First-principles data

[r2SCAN meta-GGA] orthorhombic Al1 Au1 Sr1 Zn2 in No. 44: density of states at the Fermi level with spin-orbit coupling = 0.49 per eV per atom
[r2SCAN meta-GGA] tetragonal La1 Pd8 Pt4 in No. 139: density of states at the Fermi level with spin-orbit coupling = 1.00 per eV per atom
[r2SCAN meta-GGA] tetragonal Mn1 Pt3 in No. 139: density of states at the Fermi level with spin-orbit coupling = 1.01 per eV per atom, cohesive energy per atom with spin-orbit coupling (SOC) = 5.09 eV atom⁻¹
[r2SCAN meta-GGA] HfPdAgZn in F-43m: density of states at the Fermi level with spin-orbit coupling = 0.55 per eV per atom
[r2SCAN meta-GGA] monoclinic N6 Ta1 Ti2 Zr3 in No. 12: density of states at the Fermi level with spin-orbit coupling = 0.40 per eV per atom, cohesive energy per atom with spin-orbit coupling (SOC) = 6.96 eV atom⁻¹
[r2SCAN meta-GGA] cubic Cu1 Ir2 Si1 in No. 225: density of states at the Fermi level with spin-orbit coupling = 0.31 per eV per atom, cohesive energy per atom with spin-orbit coupling (SOC) = 5.66 eV atom⁻¹
[r2SCAN meta-GGA] Ta2CoAs in Amm2: density of states at the Fermi level with spin-orbit coupling = 0.53 per eV per atom
[r2SCAN meta-GGA] tetragonal Pd15 Sn4 Ti1 in No. 123: density of states at the Fermi level with spin-orbit coupling = 0.20 per eV per atom
[r2SCAN meta-GGA] rhombohedral Au2 Pt1 Sc4 Zn1 in No. 166: density of states at the Fermi level with spin-orbit coupling = 0.57 per eV per atom
[r2SCAN meta-GGA] hexagonal Bi3 La10 Sn3 in No. 189: density of states at the Fermi level with spin-orbit coupling = 0.58 per eV per atom
[r2SCAN meta-GGA] orthorhombic Au2 La1 Zn1 in No. 63: density of states at the Fermi level with spin-orbit coupling = 0.66 per eV per atom
[r2SCAN meta-GGA] tetragonal Cu1 Dy1 Sb2 in No. 129: density of states at the Fermi level with spin-orbit coupling = 0.31 per eV per atom
[r2SCAN meta-GGA] tetragonal Mn1 Pt5 Sn1 in No. 123: density of states at the Fermi level with spin-orbit coupling = 0.50 per eV per atom
[r2SCAN+rVV10] monoclinic Bi1 La3 N1 Te1 in No. 11: density of states at the Fermi level with spin-orbit coupling = 0.48 per eV per atom
[r2SCAN meta-GGA] monoclinic Ga4 In5 Sn1 in No. 8: density of states at the Fermi level with spin-orbit coupling = 0.39 per eV per atom
[r2SCAN meta-GGA] rhombohedral Au4 Mg2 Sc1 Zn1 in No. 166: density of states at the Fermi level with spin-orbit coupling = 0.38 per eV per atom
[r2SCAN meta-GGA] rhombohedral Au4 Cu1 Ga2 La1 in No. 166: density of states at the Fermi level with spin-orbit coupling = 0.35 per eV per atom
[r2SCAN meta-GGA] orthorhombic Au1 Ga1 O1 Sc4 in No. 63: density of states at the Fermi level with spin-orbit coupling = 0.30 per eV per atom
[r2SCAN meta-GGA] tetragonal Ga3 Pd4 Sn1 Y2 in No. 115: density of states at the Fermi level with spin-orbit coupling = 0.52 per eV per atom
[r2SCAN meta-GGA] Pd2SnSb in P-6m2: density of states at the Fermi level with spin-orbit coupling = 0.36 per eV per atom
[r2SCAN meta-GGA] orthorhombic Ca2 Ir1 Sr1 in No. 62: density of states at the Fermi level with spin-orbit coupling = 0.55 per eV per atom
[r2SCAN meta-GGA] tetragonal Hf1 Ni6 Sn1 in No. 123: density of states at the Fermi level with spin-orbit coupling = 0.24 per eV per atom
[r2SCAN meta-GGA] tetragonal Al1 Cu2 In1 Pt2 Zr2 in No. 115: density of states at the Fermi level with spin-orbit coupling = 0.36 per eV per atom
[r2SCAN meta-GGA] orthorhombic Au1 Ba2 Si3 in No. 70: density of states at the Fermi level with spin-orbit coupling = 0.14 per eV per atom